DFT results

## WVCN(11-20) surface (No. 160), d_slab = 4.6 Å
DFT (PBE) results
average nearest-neighbour interatomic distance: 1.998 angstrom
slab thickness between the outermost nuclei: 3.255 angstrom
shortest nearest-neighbor distance: 1.932 angstrom

## AlB2-type ZrB2(11-20) surface, d_slab = 6.3 Å
DFT (PBE) results
remark: doubtful: it includes the strain energy of another functional's geometry
surface energy γ: 3.4 J/m²